Computed values

[r2SCAN] Zr2WMo3 (R-3m): lattice constant a = 5.363 Å, c = 13.22 Å, theoretical density = 9.894 g/cm3, average nearest-neighbour interatomic distance = 2.838 Å
[r2SCAN] Ti2VSi2Ge (Cmmm): lattice constant a = 3.548 Å, cell parameter along the b axis = 4.313 Å, c = 11.21 Å, theoretical density = 5.334 g/cm3, average nearest-neighbour interatomic distance = 2.548 Å
[r2SCAN] CuIn2AsSe2 (I-4m2), ε_biax = +1.5% in the (001) plane: lattice constant a = 4.275 Å, c = 17.18 Å, theoretical density = 5.565 g/cm3, average nearest-neighbour interatomic distance = 2.540 Å, minimum first-shell coordination distance d_min of In = 2.629 Å, longest In–X distance (X = first-shell neighbor) = 2.648 Å
[HSE06] Cs2MoOBr5 (I4mm): lattice constant a = 7.729 Å, c = 10.90 Å, theoretical density = 3.965 g/cm3, average nearest-neighbour interatomic distance = 2.667 Å, minimum first-shell coordination distance d_min of Cs = 3.859 Å, longest Cs–X distance (X = first-shell neighbor) = 3.958 Å